Computed values

r2SCAN's bands and phonons, by Fröhlich's formula predicts that PbZnF6 in R-3 has a Fröhlich coupling constant α of the more strongly coupled carrier (r2SCAN phonons) of 8.8.